DFT results

dissociation of adsorbed MoOF₃ into adsorbed MoOF₂ and F on O-precovered Mo(110) (10.7 O atoms per nm²), 1.12 nm² cell / r²SCAN+rVV10//rev-vdW-DF2 (remark: the same calculation in rev-vdW-DF2 missed its lab check on clean surfaces' barriers; the layer has a lower arrangement that the search missed; the layer rearranges into a higher form than its reference, and a lower one may exist; the clean surface was searched harder than the layer) / transition-state energy relative to that on the clean surface, both referenced to the gas phase 1.98 eV
reaction MoO2Br2* + Si* → MoO2Br* + SiBr* on Si-terminated tetragonal MoSi2(112) precovered with 12.1 O per nm², 1.24 nm² cell / r²SCAN+rVV10//rev-vdW-DF2 (remark: the same calculation in rev-vdW-DF2 missed its lab check on clean surfaces' barriers; the layer has a lower arrangement that the search missed; the barrier may be too high, as the path starts above the reactants' lowest state; the saddle has no imaginary mode on a rigid slab; the surface itself rearranges; the layer rearranges into a higher form than its reference, and a lower one may exist; may include a further rebuilding of the surface; the clean surface was searched harder than the layer; it binds differently on the clean surface) / transition-state energy relative to that on the clean surface, both referenced to the gas phase 4.05 eV
reaction Ru(cymene)(chd)* → Ru(cymene)* + chd* on Ru(0001) precovered with 0.6 cymene per nm², 1.59 nm² cell, chd: 1,3-cyclohexadiene, cymene: p-cymene / rev-vdW-DF2 (remark: this method missed its lab check on clean surfaces' barriers; the clean surface's value is doubtful; DFT didn't follow the whole path; the saddle is mainly another motion than the bond's breaking; it binds differently on the clean surface) / transition-state energy relative to that on the clean surface, both referenced to the gas phase 2.96 eV
reaction Rh(acac)(cod)* → Rh(cyclo[CH2CH2CHCHCH2CHCHCH])(acac)* + H* on Rh(111) precovered with 10.2 H per nm², 1.57 nm² cell, acac: acetylacetonate, cod: 1,5-cyclooctadiene / r²SCAN+rVV10//rev-vdW-DF2 (remark: the same calculation in rev-vdW-DF2 missed its lab check on clean surfaces' barriers; the slab's lower magnetic state isn't used; it binds differently on the clean surface) / transition-state energy relative to that on the clean surface, both referenced to the gas phase 0.52 eV
the reaction SiH2I2* → SiHI2* + H* on Ni/Si-terminated NiSi(111) precovered with 2.6 Si per nm², 1.16 nm² cell / optB88-vdW//rev-vdW-DF2 (remark: the same calculation in rev-vdW-DF2 missed its lab check on clean surfaces' barriers; the clean surface's value is doubtful; DFT didn't follow the whole path; it binds differently on the clean surface) / transition-state energy relative to that on the clean surface, both referenced to the gas phase 1.25 eV
reaction Ir(EtCp)(cod)* + O* → Ir(cyclo[C(CHCH3)CHCHCHCH])(cod)* + OH* on Ir(111) precovered with 5.0 O per nm², 1.61 nm² cell, cod: 1,5-cyclooctadiene / rev-vdW-DF2 (remark: this method missed its lab check on clean surfaces' barriers; the clean surface's cell may differ in width) / transition-state energy relative to that on the clean surface, both referenced to the gas phase -0.03 eV
reaction Al(CH3)3* → Al(CH3)2* + CH3* on Al/Ni-terminated NiAl(110) precovered with 1.8 (Cp) per nm², 1.64 nm² cell / rev-vdW-DF2 (remark: this method missed its lab check on clean surfaces' barriers; the clean surface's cell may differ in width) / transition-state energy relative to that on the clean surface, both referenced to the gas phase 0.12 eV
reaction RuF4* → RuF3* + F* on Al-terminated RuAl(100) precovered with 11.2 F per nm², 1.07 nm² cell / r²SCAN+rVV10//rev-vdW-DF2 (remark: the same calculation in rev-vdW-DF2 missed its lab check on clean surfaces' barriers; the surface itself rearranges; may include the slab's own magnetism; the layer rearranges into a higher form than its reference, and a lower one may exist; the top lies below the separated reactants or products) / transition-state energy relative to that on the clean surface, both referenced to the gas phase 2.96 eV
reaction Cu(dmap)2* → Cu(CH3N(CH3)CH2CH(CH2)O)(dmap)* + H* on Al-terminated θ-CuAl2(001) precovered with 1.1 dmap per nm², 1.83 nm² cell, dmap: 1-dimethylamino-2-propoxide / optB88-vdW//rev-vdW-DF2 (remark: the same calculation in rev-vdW-DF2 missed its lab check on clean surfaces' barriers; the surface itself rearranges; it binds differently on the clean surface) / transition-state energy relative to that on the clean surface, both referenced to the gas phase 0.29 eV